Simulation summary

compound  method  valence offset (film less substrate) [eV]  conduction offset (film less substrate) [eV]
Fm-3m Xe(100) on Pn-3m Cu2O(111), fit 3  r2SCAN+rVV10 with HSE06 band edges  -3.20  1.82
trigonal Te(10-10)/hexagonal MoTe2(0001) heterojunction  r2SCAN+rVV10 with HSE06 band edges  0.471  -0.326
chalcopyrite MgGeP2(110)/trigonal SnS2(0001) heterojunction  r2SCAN+rVV10 with HSE06 band edges  0.934  0.736
orthorhombic LiC(011)/tetragonal CuInSe2(101) heterojunction, fit 2  r2SCAN+rVV10 with HSE06 band edges  -1.77  2.13